Computed values

Formula & Space group & Method & Remark & Formation energy referenced to the Fm$\bar{3}$m phases of SrS and SrSe [meV per atom] \\
\hline
Sr$_{4}$SeS$_{3}$ & Pm$\bar{3}$m, cubic & HSE06 & doubtful: it includes the strain energy of another functional's geometry & 11.14 \\